Simulation summary

1. orthorhombic ordered Hf₀.₂₅Zr₀.₇₅Bi [Pmmn], Hf_Zr[0] center (next to 6 Bi, 2 Hf and 2 Zr), 32-atom cell, chemical potentials of the pure elements: BEEF-vdW (remark: doubtful: it includes the strain energy of another functional's geometry) defect formation enthalpy ΔH_f 0.40 eV
2. trigonal Nb₂S₇TeW₂ [P3m1]: HSE06+D3(BJ) (remark: doubtful: the cells may differ in a second way, such as a distortion that only some of them made, so their differences needn't come from the stated change) density of electronic states g(E) within roughly 0.4 eV on either side of the Fermi level 0.313 states/eV per atom